First-principles data

InGaZnO4 with an amorphous structure, In atom (bonded to 5 O at 2.01 to 2.28 Å), defect-free, quenched sample 2 by r²SCAN (remark: such values missed their lab check, which had only other elements; a learned potential made the glass; the sign means little, as η is near 1) -> quadrupole coupling constant C_Q of ¹¹⁵In -207 MHz, electric field gradient asymmetry parameter 0.90